Simulation summary

PET-OMat-S (machine-learned potential) run on RuSi2 (I4/mcm) finished: lowest optical phonon at the zone centre (negative if imaginary) = -104.5 cm⁻¹
Stillinger-Weber (force field) run on Hg4S3Se (Pmn21) finished: volume = 25.8 Å³ per atom